* Ta8VN9 (R3m), close pair: DFT (PBEsol) (remark: doubtful: the cell, or its vacuum, may be too small for this result) pairwise interaction energy ΔE_int (positive = repulsive) 0.059 eV